{"compound": "ordered CdSe0.5Te0.5", "space_group": "P3m1", "system": "Bi(Te) center, site fraction 1/9", "method": "HSEsol", "maximum site-projected spin moment [μB]": 0.659}
{"compound": "CoAuIn2", "space_group": "Cmmm", "method": "DFT-LDA", "remark": "doubtful", "maximum site-projected spin moment [μB]": 0.593}